Calculated properties

SnSe2 on phosphorene by HSE06 with r2SCAN's spin-orbit shift (remark: unreliable, as it has next to no gap) -> calculated band gap E<sub>g</sub> of phosphorene 1.55 eV, calculated band gap E<sub>g</sub> of SnSe<sub>2</sub> 1.45 eV
Mo<sub>x</sub>W<sub>1−x</sub>Te<sub>2</sub> (x = 0.5)/InSe heterobilayer by HSE06 with r2SCAN's spin-orbit shift -> calculated band gap E<sub>g</sub> of InSe 2.39 eV, calculated band gap E<sub>g</sub> of Mo<sub>0.5</sub>W<sub>0.5</sub>Te<sub>2</sub> 1.29 eV
YOI/HfSSe heterobilayer by HSE06 with r2SCAN's spin-orbit shift -> calculated band gap E<sub>g</sub> of HfSSe 1.41 eV, calculated band gap E<sub>g</sub> of YOI 4.44 eV
MoTeS/HfSe<sub>2</sub> heterobilayer by HSE06 with r2SCAN's spin-orbit shift -> calculated band gap E<sub>g</sub> of HfSe<sub>2</sub> 1.13 eV, calculated band gap E<sub>g</sub> of MoTeS 1.49 eV
Bi<sub>2</sub>Te<sub>3</sub>/MoS<sub>2</sub> heterobilayer by HSE06 with r2SCAN's spin-orbit shift -> calculated band gap E<sub>g</sub> of MoS<sub>2</sub> 2.07 eV
PbO/In2Se3-tet heterobilayer by HSE06 with r2SCAN's spin-orbit shift -> calculated band gap E<sub>g</sub> of In<sub>2</sub>Se<sub>3</sub>-tet 1.50 eV, calculated band gap E<sub>g</sub> of PbO 3.56 eV
YOBr/WSe<sub>2</sub> heterobilayer by HSE06 with r2SCAN's spin-orbit shift -> calculated band gap E<sub>g</sub> of WSe<sub>2</sub> 1.72 eV, calculated band gap E<sub>g</sub> of YOBr 5.89 eV
PbFI/In2Se3-oct heterobilayer by HSE06 with r2SCAN's spin-orbit shift -> calculated band gap E<sub>g</sub> of In<sub>2</sub>Se<sub>3</sub>-oct 1.50 eV, calculated band gap E<sub>g</sub> of PbFI 2.77 eV
ZrSeS on WSeS by HSE06 with r2SCAN's spin-orbit shift -> calculated band gap E<sub>g</sub> of WSeS 1.90 eV, calculated band gap E<sub>g</sub> of ZrSeS 1.38 eV
PbO/GaSe heterobilayer by HSE06 with r2SCAN's spin-orbit shift -> calculated band gap E<sub>g</sub> of GaSe 2.98 eV, calculated band gap E<sub>g</sub> of PbO 3.56 eV
SnS/MoS<sub>2</sub> heterobilayer by HSE06 with r2SCAN's spin-orbit shift -> calculated band gap E<sub>g</sub> of MoS<sub>2</sub> 2.07 eV, calculated band gap E<sub>g</sub> of SnS 2.13 eV
WTeSe/ZrNBr heterobilayer by HSE06 with r2SCAN's spin-orbit shift -> calculated band gap E<sub>g</sub> of ZrNBr 2.58 eV, calculated band gap E<sub>g</sub> of WTeSe 1.49 eV
PtS<sub>2</sub>/MoSTe heterobilayer by HSE06 with r2SCAN's spin-orbit shift -> calculated band gap E<sub>g</sub> of MoSTe 1.49 eV, calculated band gap E<sub>g</sub> of PtS<sub>2</sub> 2.62 eV
Mo<sub>x</sub>W<sub>1−x</sub>Te<sub>2</sub> (x = 0.75)/WSeS heterobilayer by HSE06 with r2SCAN's spin-orbit shift -> calculated band gap E<sub>g</sub> of WSeS 1.90 eV, calculated band gap E<sub>g</sub> of Mo<sub>0.75</sub>W<sub>0.25</sub>Te<sub>2</sub> 1.33 eV
WS<sub>2</sub>/WSTe heterobilayer by HSE06 with r2SCAN's spin-orbit shift -> calculated band gap E<sub>g</sub> of WSTe 1.65 eV, calculated band gap E<sub>g</sub> of WS<sub>2</sub> 2.04 eV
CaI<sub>2</sub>/PtO<sub>2</sub> heterobilayer by HSE06 with r2SCAN's spin-orbit shift -> calculated band gap E<sub>g</sub> of PtO<sub>2</sub> 3.43 eV, calculated band gap E<sub>g</sub> of CaI<sub>2</sub> 4.65 eV
MgAl<sub>2</sub>S<sub>4</sub>/HfS<sub>3</sub> heterobilayer by HSE06 with r2SCAN's spin-orbit shift -> calculated band gap E<sub>g</sub> of HfS<sub>3</sub> 1.94 eV, calculated band gap E<sub>g</sub> of MgAl<sub>2</sub>S<sub>4</sub> 3.02 eV
Sb<sub>2</sub>Te<sub>3</sub>/phosphorene heterobilayer by HSE06 with r2SCAN's spin-orbit shift -> calculated band gap E<sub>g</sub> of phosphorene 1.55 eV, calculated band gap E<sub>g</sub> of Sb<sub>2</sub>Te<sub>3</sub> 0.718 eV
GaS/WS<sub>2</sub> heterobilayer by HSE06 with r2SCAN's spin-orbit shift -> calculated band gap E<sub>g</sub> of WS<sub>2</sub> 2.04 eV, calculated band gap E<sub>g</sub> of GaS 3.30 eV
Mo<sub>x</sub>W<sub>1−x</sub>Te<sub>2</sub> (x = 0.25)/SnSe<sub>2</sub> heterobilayer by HSE06 with r2SCAN's spin-orbit shift (remark: unreliable, as it has next to no gap) -> calculated band gap E<sub>g</sub> of SnSe<sub>2</sub> 1.45 eV, calculated band gap E<sub>g</sub> of Mo<sub>0.25</sub>W<sub>0.75</sub>Te<sub>2</sub> 1.22 eV
Bi<sub>2</sub>Te<sub>2</sub>S/MoO<sub>3</sub> heterobilayer by HSE06 with r2SCAN's spin-orbit shift (remark: unreliable, as it has next to no gap) -> calculated band gap E<sub>g</sub> of MoO<sub>3</sub> 3.04 eV
CF/WTe<sub>2</sub> heterobilayer by HSE06 with r2SCAN's spin-orbit shift -> calculated band gap E<sub>g</sub> of WTe<sub>2</sub> 1.14 eV, calculated band gap E<sub>g</sub> of CF 4.91 eV
GeBi<sub>2</sub>Te<sub>4</sub>/CdPSe<sub>3</sub> heterobilayer by HSE06 with r2SCAN's spin-orbit shift -> calculated band gap E<sub>g</sub> of CdPSe<sub>3</sub> 2.37 eV
CF on Cu2WS4 by HSE06 with r2SCAN's spin-orbit shift -> calculated band gap E<sub>g</sub> of Cu<sub>2</sub>WS<sub>4</sub> 2.48 eV, calculated band gap E<sub>g</sub> of CF 4.91 eV